Calculated properties

Crystal & Symmetry & Case & Method & Remark & Energy of formation [eV] \\
\hline
HfTiO4 & P21 & neutral Hf vacancy, 24-atom cell, from the pure elements & PBEsol & - & 16.51 \\
tetragonal SiGe₇ & P4̄2m & neutral Ge vacancy (site 1 of 3), -1.5% biaxial (001) strain, 32-atom supercell, Ge-rich conditions & PBEsol & doubtful: it includes the strain energy of another functional's geometry & 2.25 \\
Ba3P4 & Cc & neutral Ba interstitial, 28-atom cell, P-rich & MACE-MPA-0 (machine-learned potential) & - & 3.58 \\
trigonal Mo₂S₂SeTe & P3m1 & neutral Te-on-Mo antisite defect (next to 6 S), 24-atom supercell, referenced to the pure elements & LDA & - & 5.49 \\
W2MoS5Te & Cm & neutral S vacancy (site 1 of 5), 27-atom cell, from the pure elements & PBE+D3(BJ) & - & 3.21 \\
SiC & Amm2 & neutral C vacancy (next to 2 C), under +3% of biaxial strain in the (001) plane (on the ordered crystal's own axes), 32-atom cell, Si-rich & PW91 & doubtful: it includes the strain energy of another functional's geometry & 1.87 \\
tetragonal niobium phosphide (NbP) & I4₁md & neutral Nb vacancy, +1% biaxial (001) strain, 36-atom supercell, P-rich conditions & r2SCAN & doubtful & 2.49 \\
tetragonal strontium nickel arsenide (SrNi₂As₂) & I4/mmm & neutral Ni-on-As antisite defect, biaxially strained by +3% in the (001) plane (ordered-cell indices), supercell of 25 atoms, chemical potentials of the pure elements & MACE-MPA-0 (machine-learned potential) & - & 1.48 \\
rhombohedral ZnSiN₂ & R3m & neutral N vacancy (next to 3 Si and 1 Zn), 28-atom supercell, referenced to the pure elements & PBE & - & 4.47 \\
WMo3N4 & P-6m2 & neutral Mo vacancy (site 1 of 2), 32-atom cell, from the pure elements & LAK & doubtful: it includes the strain energy of another functional's geometry & 0.13 \\
trigonal TaSi₂C₃ & P3m1 & neutral Si vacancy (site 2 of 4), 48-atom supercell, referenced to the pure elements & PET-MAD-S 1.6 (machine-learned potential) & - & 6.82 \\
tetragonal BaTiO3 & P4mm & neutral Ti vacancy, 40-atom cell, from the pure elements & PBEsol & - & 14.68 \\